formula & symmetry & functional & formation energy [eV per atom] \\
\hline
LaCoHf2N4 & Cmcm & r²SCAN & -1.51 \\
Tl2BiCuCl6 & I4mm & r2SCAN+rVV10 & -1.09 \\
Au5In2Ga & P1 & r²SCAN & -0.16 \\
Hf2TiRh5 & Pbam & r²SCAN & -0.94 \\
V5Si & Cmmm & r²SCAN & -0.28 \\
Sr3Ni6Sb4P2 & Immm & r²SCAN & -0.67 \\
Rb2BeI4 & P2_1/m & r2SCAN+rVV10 & -1.29 \\
Mg2Rh2In3 & C2/m & r²SCAN & -0.41 \\